crystal  space group  functional  remark  highest zone-center phonon [cm⁻¹]
CuInAl3GaS8  R3m, #160  SevenNet-0 (machine-learned potential)  without LO-TO splitting  405